ZrHf2SiO8 [Amm2, No. 38] by DFT (PBEsol) → formation energy -3.14 eV atom⁻¹
ScNbFe4 [P-6m2] by revPBE (remark: doubtful: it includes the strain energy of another functional's geometry) → formation energy -0.18 eV atom⁻¹
In2Ti4NO [P-3m1, No. 164] by r2SCAN meta-GGA → formation energy -1.33 eV atom⁻¹
NiCu3Al8 [C2] by SevenNet-0 (machine-learned potential) → formation energy -0.26 eV atom⁻¹
WTiCV [R3m] by PBE+rVV10L (remark: doubtful: it includes the strain energy of another functional's geometry) → formation energy -0.20 eV atom⁻¹
ordered PdGe0.5Si0.5 [P21, No. 4] by PBE+rVV10L (remark: doubtful: it includes the strain energy of another functional's geometry) → formation energy -0.38 eV atom⁻¹
TaTiGe4 [F222, No. 22] by PET-OMAD-S (machine-learned potential) → formation energy -0.42 eV atom⁻¹
ordered Cd0.5Zn0.5SnO2 [P4/nmm, No. 129] by optB86b-vdW (remark: doubtful: it includes the strain energy of another functional's geometry) → formation energy -1.26 eV atom⁻¹
Cd2Zn2S3Te [P3m1] by PET-OMat-S (machine-learned potential) → formation energy -0.57 eV atom⁻¹
InTlTe [Pnma] by PET-MAD-S 1.6 (machine-learned potential) (remark: doubtful: it relaxed to a cell whose proportions differ from the given one's by over 8%) → formation energy -0.26 eV atom⁻¹
SnVSSe3 [P3m1, No. 156] by MACE-MPA-0 (machine-learned potential) (remark: doubtful: it includes the strain energy of another functional's geometry) → formation energy -0.45 eV atom⁻¹
BaAl2ZrO6 [P4/mmm] by DFT (PBEsol) → formation energy -3.00 eV atom⁻¹
W3TaCN3 [P3m1, No. 156] by DFT (PBE) → formation energy -0.48 eV atom⁻¹
SnNi2Nd6 [Immm, No. 71] by DFT (PBE) → formation energy -0.32 eV atom⁻¹
ordered Mg0.2Hg0.8Se0.6Te0.4 [R3m, No. 160] by SCAN (remark: doubtful: it includes the strain energy of another functional's geometry) → formation energy -0.39 eV atom⁻¹
LiNa2Te3 [Cmcm, No. 63] by DFT (PBE) (remark: doubtful: it includes the strain energy of another functional's geometry) → formation energy -0.70 eV atom⁻¹
MoReSTe3 [P3m1] by r2SCAN+rVV10 → formation energy -0.17 eV atom⁻¹
Ge2BiSb3Te4Se4 [Cm] by DFT (PBEsol) → formation energy -0.09 eV atom⁻¹
Al5InAs6 [Pmm2, No. 25] by DFT (PBEsol) → formation energy -0.39 eV atom⁻¹
ordered AlP0.5As0.5 [Cc, No. 9] by DFT (PBEsol) → formation energy -0.50 eV atom⁻¹
Ag3CuNi2Sn2 [P-4m2] by DFT (PBE) → formation energy 0.04 eV atom⁻¹
Zn2Co4Na2O7 [P42nm, No. 102] by PBE+U → formation energy -1.43 eV atom⁻¹
ordered WS0.75Se1.25 [P3m1, No. 156], P3m1 ordering, 25% unlike pairs by DFT-LDA (remark: doubtful: it includes the strain energy of another functional's geometry) → formation energy -0.76 eV atom⁻¹
BaSrPt2O6 [P-6m2] by optB88-vdW (remark: doubtful: it includes the strain energy of another functional's geometry) → formation energy -1.80 eV atom⁻¹